## NaPdTl2F6 (space group I4/mmm, tetragonal), (100) surface, 5.9 Å thick film
hybrid DFT (HSE06) results
remark: doubtful: it includes the strain energy of another functional's geometry
surface energy: 0.28 J/m2

## TiNbMnRu (space group F-43m, cubic), (110) surface, 8.6 Å thick film
DFT (LDA) results
remark: doubtful: it includes the strain energy of another functional's geometry
surface energy: 2.94 J/m2

## NiCu4Al2 (space group R3m, rhombohedral), (11-20) surface, 6.6 Å thick film
DFT-PBEsol results
surface energy: 1.60 J/m2

## BaMgO2 (space group Pnma, orthorhombic), (010) surface, 8.7 Å thick film
HISS results
remark: doubtful: it includes the strain energy of another functional's geometry
surface energy: 1.25 J/m2

## Sr4RhAg2 (space group C2/m, monoclinic), (110) surface, 4.4 Å thick film
r²SCAN+rVV10 results
remark: doubtful: it includes the strain energy of another functional's geometry
surface energy: 0.69 J/m2

## MgGa2 (space group I4/mmm, tetragonal), (110) surface, 10.7 Å thick film
PBEsol+D3(BJ) results
remark: doubtful: it includes the strain energy of another functional's geometry
surface energy: 1.01 J/m2

## Y2ScGa6 (space group P6/mmm, hexagonal), (10-10) surface, 12.7 Å thick film
hybrid DFT (HSE06) results
remark: doubtful: it includes the strain energy of another functional's geometry
surface energy: 1.11 J/m2

## VMo4Ge3 (space group I4/mcm, tetragonal), (101) surface, 8.7 Å thick film
DFT (r2SCAN) results
surface energy: 1.91 J/m2

## Zr3TaC2N2 (space group R-3m), (11-20) surface, 6.4 Å film
PET-OMAD-S (machine-learned potential) results
surface energy: 3.20 J/m2

## GaAl2PAs2 (space group Immm), (100) surface, 3.6 Å film
DFT (LDA) results
remark: doubtful: it includes the strain energy of another functional's geometry
surface energy: 0.63 J/m2

## TlCuF3 (space group I4/mcm, tetragonal), (100) surface, 8.9 Å thick film
HSE12s results
remark: doubtful: it includes the strain energy of another functional's geometry
surface energy: 0.19 J/m2

## VMo (space group Fd-3m, cubic), (110) surface, 17.2 Å thick film
HSE12s results
remark: doubtful: it includes the strain energy of another functional's geometry
surface energy: 3.12 J/m2

## VHfTaC3 (space group I4mm), (100) surface, 7.8 Å film
r²SCAN+rVV10 results
surface energy: 3.54 J/m2

## BaAgGaGe2 (space group I-4m2), (100) surface, 9.2 Å film
DFT-PBEsol results
surface energy: 0.71 J/m2

## In3Al2NP4 (space group Cm, monoclinic), (010) surface, 7.8 Å thick film
DFT-PBEsol results
surface energy: 0.80 J/m2

## Hg5SeTe4 (space group Cm, monoclinic), (010) surface, 6.8 Å thick film
DFT (r2SCAN) results
surface energy: 0.16 J/m2

## Nb8In (space group I4/mmm, tetragonal), (110) surface, 13.9 Å thick film
DFT (r2SCAN) results
surface energy: 2.58 J/m2

## Y3C (space group Immm, orthorhombic), (010) surface, 7.4 Å thick film
hybrid DFT (HSE06) results
remark: doubtful: it includes the strain energy of another functional's geometry
surface energy: 0.82 J/m2

## LaYBi (space group I4/mmm, tetragonal), (001) surface, 8.9 Å thick film
hybrid DFT (HSE06) results
remark: doubtful: it includes the strain energy of another functional's geometry
surface energy: 0.76 J/m2

## LaYCo2 (space group Amm2, orthorhombic), (010) surface, 8.0 Å thick film
WC results
remark: doubtful: it includes the strain energy of another functional's geometry
surface energy: 1.47 J/m2

## CsTlF2 (space group C2/m, monoclinic), (001) surface, 5.4 Å thick film
MACE-MPA-0 (machine-learned potential) results
surface energy: 0.16 J/m2

## CaCoF4 (space group I4_1/a, tetragonal), (101) surface, 9.4 Å thick film
r²SCAN+rVV10 results
surface energy: 0.82 J/m2

## MnOF2 (space group P2_1/c, monoclinic), (010) surface, 7.4 Å thick film
DFT-PBEsol results
surface energy: 0.22 J/m2

## NiAlNO (space group P4/nmm, tetragonal), (101) surface, 6.3 Å thick film
DFT-PBEsol results
surface energy: 0.72 J/m2